Simulation summary

## CuAu-ordered Ga2PAs in P-4m2, +2% biaxial strain in the (001) plane, other dimensions held
PBEsol results
frequency of the lowest Γ-point optical mode (negative values denote imaginary frequencies): 91.05 1/cm

## TiMnCoPt in Pmmm
r2SCAN results
remark: doubtful: it relaxed to a cell whose proportions differ from the given one's by over 8%
frequency of the lowest Γ-point optical mode (negative values denote imaginary frequencies): 136.1 1/cm

## MnZnF4 in C2/c
PBEsol results
frequency of the lowest Γ-point optical mode (negative values denote imaginary frequencies): -48.66 1/cm

## ZrTiGe2Se2 in P4mm
PBEsol results
frequency of the lowest Γ-point optical mode (negative values denote imaginary frequencies): 110.4 1/cm

## NaAlSi in P4/nmm, +2% biaxial strain in the (001) plane, other dimensions held
PBEsol results
frequency of the lowest Γ-point optical mode (negative values denote imaginary frequencies): 100.1 1/cm

## Cd6Ni2Pt in P-3m1
MACE-MPA-0 (machine-learned potential) results
frequency of the lowest Γ-point optical mode (negative values denote imaginary frequencies): 18.31 1/cm

## Ir6GaAl5 in Cmmm
SevenNet-0 (machine-learned potential) results
frequency of the lowest Γ-point optical mode (negative values denote imaginary frequencies): 43.63 1/cm

## Sb2RuFeO6 in P4/mmm
MACE-MPA-0 (machine-learned potential) results
frequency of the lowest Γ-point optical mode (negative values denote imaginary frequencies): -317.0 1/cm